- Al4P3As (space group R-3m): PBEsol frequency of the lowest Γ-point optical mode (negative values denote imaginary frequencies) 89.91 1/cm
- trigonal BaPtWO6 (space group P312): PBEsol frequency of the lowest Γ-point optical mode (negative values denote imaginary frequencies) 80.58 1/cm, mean high-frequency relative permittivity 5.172, static refractive index n(0) averaged over directions 2.274, double refraction (ne − no) -0.557
- Ca4SeTe3 (space group R3m): HSE06 frequency of the lowest Γ-point optical mode (negative values denote imaginary frequencies) 17.72 1/cm
- rhombohedral Li2CdZnAs2 (space group R3m): LDA frequency of the lowest Γ-point optical mode (negative values denote imaginary frequencies) 55.70 1/cm
- omega-Zr (space group P6/mmm): PET-MAD-S 1.6 (machine-learned potential) frequency of the lowest Γ-point optical mode (negative values denote imaginary frequencies) 110.6 1/cm
- rhombohedral InGa3Te2Se2 (space group R3m), -1% biaxial strain parallel to (0001): PET-OMat-S+D3(BJ) (machine-learned potential) frequency of the lowest Γ-point optical mode (negative values denote imaginary frequencies) 19.07 1/cm
- N (space group C2/c), at 4 GPa: HSE06+D3(BJ) frequency of the lowest Γ-point optical mode (negative values denote imaginary frequencies) 93.88 1/cm
- Cd5S4Se (space group R3m), at 4 GPa: HSE06 frequency of the lowest Γ-point optical mode (negative values denote imaginary frequencies) 24.13 1/cm
- hexagonal TiRuWN3 (space group P-6): MACE-MPA-0 (machine-learned potential) frequency of the lowest Γ-point optical mode (negative values denote imaginary frequencies) 80.98 1/cm
- monoclinic Ba2MgCaSe4 (space group P2/m): PBEsol frequency of the lowest Γ-point optical mode (negative values denote imaginary frequencies) 53.06 1/cm, mean high-frequency relative permittivity 6.177, static refractive index n(0) averaged over directions 2.485
- monoclinic Ga2AlP2As (space group Cm): r2SCAN frequency of the lowest Γ-point optical mode (negative values denote imaginary frequencies) 70.09 1/cm, mean high-frequency relative permittivity 9.163, static refractive index n(0) averaged over directions 3.027
- monoclinic Bi2Br4ICl (space group Cm): HSE06+D3 frequency of the lowest Γ-point optical mode (negative values denote imaginary frequencies) 34.26 1/cm